Simulation summary

The (11-20) surface of Ba2PtGa (space group R3m) (6.7 Å film) was studied in HSE, where its WF equals 2.48 eV.

Within MS-PBEl, Ta9VMo6 (space group Cm) (far configuration) (remark: doubtful: it includes the strain energy of another functional's geometry) is found to have an energy of the pair relative to the two isolated defects of -0.074 eV.

Within GGA-PBEsol, a neutral Nb-site vacancy (V(Nb)) (site 1 of 5) in ordered Ta0.125Nb0.875As0.125P0.875 (space group P2) (32-atom cell, μi = μi(pure element)) is found to have a formation energy of 4.87 eV.

Within GGA-PBEsol, neutral antisite Ru on the Cu sublattice (Ru(Cu)) in Ba3RuCu2O9 (space group P-3m1) (30-atom cell, μi = μi(pure element)) (remark: doubtful) is found to have a formation energy of -2.76 eV.

Within vdW-DF3-opt2, a slab cut parallel to the (100) plane of YAuCuSi2 (~10 Å thick, outermost Au replaced by Pd) is found to have a theoretical electronic band gap of 0.00 eV.

Within rVV10, PtTe (space group R-3m) is found to have a mean density of states in a window of roughly ±0.4 eV centred on EF of 0.508 states/eV per atom.

MgIn2Ga2 (space group P4/mbm) was studied in PET-MAD-S 1.6 (machine-learned potential), where its V/N equals 22.0 Å³/atom.

Within r2SCAN+rVV10, Ni replacing Rh (Ni(Rh)) in Sr2Rh2Ga3 (space group C2/m) (1 of 8 replaced) is found to have a substitution energy of 0.81 eV.

The (100) facet of Ca2SnO4 (calcium orthostannate) (space group Pbam) (slab thickness = 8.6 Å) was studied in r²SCAN, where its valence band maximum below the vacuum level equals 5.79 eV.

Within GAM, half-Heusler ZrRhSb is found to have a bulk modulus of 125 GPa.

Within HSE, KTlS(100) surface (space group P21/m) (slab thickness = 22.2 Å) is found to have a theoretical electronic band gap of 2.14 eV.

Within r²SCAN, NaRhS2 (space group P-3m1) is found to have a unit-cell parameter a of 3.600 Å, a unit cell dimension c of 6.336 Å, a density ρ of 4.436 g/cm3, an average nearest-neighbour interatomic distance of 2.516 Å and a minimum interatomic distance of 2.401 Å.